First-principles data

| Crystal | Space group | System | Theory | Remark | Result |
|---|---|---|---|---|---|
| Ag₂HgSiSTe₃ | Cm, monoclinic | - | r²SCAN | - | average volume per atom 29.4 A^3/atom |
| Hf₂WSi₂ | P4/mbm, tetragonal | (100) slab, film 6.6 angstroms in thickness | GGA-PBEsol | - | specific surface energy 2.83 J/m2 |
| In₂SiS₃ | P1̄, triclinic | 2D slab, layer count 1 | LDA | - | hole eff. mass (directional harmonic avg.) 1.475 m_0 |
| Hf2ZrN | Cmmm | (100) surface, 9.6 Å film | r2SCAN+SOC | - | specific surface energy 1.89 J/m2 |
| YCu₄Al₂ | I4/mmm, tetragonal | (101) slab, film 4.0 angstroms in thickness | HISS | - | calculated energy band gap 0.00 eV |
| YPt₅Al₂ | I4/mmm, tetragonal | - | GGA-PBEsol | - | calculated energy band gap 0.00 eV |
| ZrRhPdAu | Pmmm | - | r²SCAN | - | N(E) within ~0.4 eV of EF 0.330 states/eV per atom |
| Sc₇BiTe₂Se₂ | P1, triclinic | middle impurity pair | GGA-PBEsol | doubtful: the cells may differ in a second way, such as a distortion that only some of them made, so their differences needn't come from the stated change | pair association energy (negative favors association) -1.610 eV |